With HSE06, we obtain for a neutral missing In atom (V_In) (next to 2 Hf, 4 In and 6 Ti) in HfTi5In6 (Immm, #71) (36-atom cell, μi = μi(pure element)) (remark: doubtful: it includes the strain energy of another functional's geometry) a formation energy of 2.56 eV.
With r²SCAN, we obtain for a neutral missing Al atom (V_Al) (next to 12 Al) in TiAl6 (C2/m, #12) (56-atom host supercell) a density of states within about 0.4 eV of the Fermi level of 0.587 states/eV per atom.
Calculations on a neutral missing Tl atom (V_Tl) in NiTl2OsO6 (Fm-3m, #225) (40-atom host supercell) with GGA-PBEsol (remark: not the ground state; doubtful: the moment doesn't fit the electron count, so bands are partly filled on this k-mesh) yield a net spin moment of the cell of 8.407 μB and a largest spin moment on one atom of 1.623 μB.
With GGA-PBEsol, we obtain for the (100) surface of BaCrS2 (P4/nmm) (4.5 Å film) a density of states within about 0.2 eV of the Fermi level of 0.454 states/eV per atom, a spin polarisation near the Fermi level of 100 % and a largest spin moment on one atom of 3.289 μB.
With r²SCAN, we obtain for a Pd-on-Au substitution (Pd_Au) (next to 4 Al and 9 Au) in Au7Al5 (C2/m, #12) (1/21 substitution) a lattice constant a of 13.49 Å, a lattice constant b of 3.281 Å, a lattice constant c of 10.39 Å, a mean distance from the doped site to its 13 nearest neighbours of 2.911 Å and a change in volume per atom of -0.885 %.
Calculations on Ga2S3 (Cmc21, #36) with HSE06+D3 yield a calculated smallest direct gap of 2.862 eV. Experimentally, Ga2S3 (Cc) has a band gap of 3.2 eV.
With r²SCAN, we obtain for the (11-20) face of Sc2SbSe (P-6m2, #187) (t_film = 9.8 Å) a mean distance to the nearest neighbour of 2.751 Å, a distance between the film's outermost nuclei of 8.565 Å and a shortest distance between two atoms of 2.665 Å.
Calculations on the (100) surface of MgCoGe (P4/nmm) (5.8 Å film) with HSE06 yield a work function of 4.16 eV.